{"compound": "a-InGaZnO4 with OH coverage of 6.9 nm⁻²", "system": "Si atom (in SiH3; bonded to 3 H, and to O of the surface) of the adsorbed product of the step O-H* + SiH3(NiPr2) → O-SiH3* + HNiPr2, surface concentration Γ = 0.86 nm⁻²", "method": "r²SCAN+rVV10", "remark": "one small patch, and a learned potential made the glass; the surface is metastable, as it has a lower form; the product may have lower forms", "shortest Si–H bond length [Å]": 1.48, "d_max(Si–H) [Å]": 1.50, "adsorbate–surface Si–O bond length [Å]": 1.62, "height relative to the topmost heavy atom of the surface before adsorption [Å]": 0.2}